First-principles data

* V₃Te₂ in I4/mmm, tetragonal: r²SCAN density 6.46 g/cm³, energy above competing phases 248 meV/atom, cohesive energy 3.97 eV/atom, states at Fermi level 0.52 per eV per atom
* Fe₂Ir₃ in I4/mmm, tetragonal: r²SCAN volume 13.4 Å³ per atom
* RhZn in Pm-3m: r²SCAN magnetic moment 0.00 μB per atom
* FeMoO₄ in P1̄, triclinic, element: Fe: PBEsol+U+V (U and V by linear response) largest moment of an atom by PBEsol+U+V 3.40 μB
* MgFeCrO₄ in Imma, orthorhombic, start: r²SCAN: G0W0 from r2SCAN band gap by G0W0 from r2SCAN 2.21 eV, least direct gap within one spin by G0W0 from r2SCAN 2.21 eV, splitting of the conduction edge between the spins by G0W0 from r2SCAN 1.78 eV, splitting of the valence edge between the spins by G0W0 from r2SCAN 0.71 eV
* SrH(OH) in P4/nmm, tetragonal: r²SCAN density 3.83 g/cm³, energy above competing phases 0 meV/atom, cohesive energy 3.81 eV/atom
* V₂Al in Fmmm, orthorhombic: r2SCAN+DMFT at 600 K with a fixed double counting magnetic ions' share of the states at the poorer edge of the gap by DMFT, taken as 0 if there is no gap or a wide band sets it 0.00 %
* TbPt₃Zn₂ in P6₃/mmc, hexagonal, (101̄3) slab: r²SCAN surface energy 1.48 J/m²